CdBeTe₂ (No. 115)
functional: r2SCAN with spin-orbit coupling
spin splitting at the top of the valence band with the r2SCAN meta-GGA: 0.000 meV
coefficient of the k-linear term in the valence-band-edge spin splitting calculated with r2SCAN: 0.07 eV Å
r2SCAN Rashba fraction of the VBM spin texture: 0.00 %
r2SCAN spin splitting at the conduction band minimum: 0.000 meV
linear spin-splitting coefficient at the conduction band minimum (r2SCAN): 0.18 eV Å